{"formula": "the gas-phase reaction MoCl4(NMe2) → MoCl4 + NMe2", "xc": "ωB97M-V//PBE0-D3(BJ)", "remark": "not checked against measurements; unsure, as CCSD(T) disagrees", "reaction free energy at 700 K and 1 bar [kJ mol⁻¹]": 37}